Q: What does r2SCAN+rVV10 give for the reaction La-O + NH3 → La-NH2 + H-O of one molecule with one La-O bond in vitreous La₂Si₂O₇ (average of 3 typical bonds) (remark: this method missed its lab check on reaction energies; a learned potential made the glass; the search is unsure in glasses with a metal; at some sites the attacked bond doesn't fully break; at some sites it includes a lasting rearrangement of the glass)?
A: The E(product) − E(empty glass) − E(free molecule) is 1.09 eV.

Task: estimate the RPBE//rev-vdW-DF2 result for Si₂H₆ on Si-terminated C54 TiSi₂(111) with 5.9 preadsorbed I atoms per nm² (A = 1.36 nm²) (remark: the layer has a lower arrangement that the search missed; a rough estimate, and no saddle).
Answer: penetration barrier through the adlayer, relative to the gas-phase molecule 0.52 eV

Q: What does PBEsol give for polar orthorhombic (Pca21) ZrO₂ with Nb on 6.25% of the cation sites and N on 3.12% of the anion sites (zero external stress, single Zr₃₀Nb₂O₆₂N₂ SQS cell, concerted ferroelectric switching by O migration across the cation layers via Pbcm) (remark: the same calculation in r2SCAN+rVV10 missed its lab check; real films switch at far lower fields)?
A: The Ec,int from the path's maximum slope, forward direction is 14.3 MV/cm and the backward-switching intrinsic Ec, from the steepest gradient of the energy–polarization path is 13.8 MV/cm.

Q: What does r2SCAN on HSE06 geometries give for Ba on Hf's site next to interstitial H in monoclinic HfO2 [P21/c] (charge 0, spin 1/2, about C1 symmetry, nucleus: O with 1 O at 2.04 Å and 4 Hf at 2.12 to 2.77 Å, with the most spin) (remark: this charge is never the stable one; in a test radical the isotropic part was over 25% off the all-electron value)?
A: The ¹⁷O Fermi contact term is -109 MHz and the ¹⁷O anisotropic hfi parameter (A∥ − a)/2 is -84.2 MHz.